DFT results

## CuFeF6 (P21/c, No. 14)
r2SCAN+U results
largest atomic moment: 4.00 μB
magnetisation: 0.36 T
lead of parallel spins over the best other order: -215 meV per magnetic atom

## Mn2F5 (P-1)
r2SCAN+U results
largest atomic moment: 4.11 μB
magnetisation: 0.00 T